compound & symmetry & system & theory & lowest direct r2SCAN+G0W0 bandgap [eV] & energy difference between the lowest direct and fundamental quasiparticle gaps (G₀W₀, r²SCAN starting point) [eV] \\
\hline
Ba$_2$PCl & R-3m & - & G₀W₀@r2SCAN & 2.29 & 0.00 \\
CaZn$_2$As$_2$ & P-3m1 & - & G₀W₀@r2SCAN & 1.45 & 0.00 \\
LuSn$_2$NbO$_6$ & R3m & - & G₀W₀@r2SCAN & 4.05 & 0.00 \\
anhydrous beryllium sulfate & I-4 & - & G₀W₀@r2SCAN & 11.30 & 0.22 \\
Ba2LuTaO6 & Fm-3m & - & G₀W₀@r2SCAN & 5.53 & 0.03 \\
Hf$_3$Pt$_4$Sb$_4$ & I-42m & start: r²SCAN & G₀W₀@r2SCAN & 1.71 & 0.48 \\
La$_2$SnS$_5$ & Pbam & - & G₀W₀@r2SCAN & 0.85 & 0.15 \\
magnesium monosulfide & P6$_3$/mmc & - & G₀W₀@r2SCAN & 4.91 & 0.00 \\
Zr2N2Se & P63/mmc & - & G₀W₀@r2SCAN & 2.39 & 1.21 \\
KLiSO4 & P63 & - & G₀W₀@r2SCAN & 9.24 & 0.10 \\
lanthanum orthoborate & R-3c & - & G₀W₀@r2SCAN & 7.07 & 0.00 \\
Ba3In2O5Cl2 & I4/mmm & start: r²SCAN & G₀W₀@r2SCAN & 4.22 & 0.87 \\
BeCN$_2$ & I-42d & start: r²SCAN & G₀W₀@r2SCAN & 7.29 & 0.06 \\
elpasolite Rb$_2$NaYF$_6$ & Fm-3m & - & G₀W₀@r2SCAN & 11.16 & 0.00 \\
Cs$_2$HgGeTe$_4$ & I-42m & start: r²SCAN & G₀W₀@r2SCAN & 2.00 & 0.35 \\
rhombohedral boron monosulfide & - & start: r²SCAN & G₀W₀@r2SCAN & 4.79 & 1.33 \\